Calculated properties

formula, symmetry, case, theory, work function φ [eV]
Al2Ti2Hf (100) surface, "P4/mbm, no. 127", 3.7 Å film, r2SCAN meta-GGA, 4.10
Zn3Ag3Mg, -, "(0001)-cut slab, about 9 Å thick (on the ordered crystal's own axes), with Cu for the outermost Ag", r2SCAN meta-GGA, 4.42